DFT results

an O vacancy with added NH near the interface of amorphous HfO2 on amorphous In2O3 (6.5 Å into the amorphous In2O3 from interface 1) was studied in TASK (remark: one site in one model; the glass itself may hold the carrier; the passivant doesn't stay bonded at the defect; the same calculation in HSE06 missed its lab check), where its +2/0 trap level above the valence band edge of amorphous In₂O₃ equals 0.44 eV.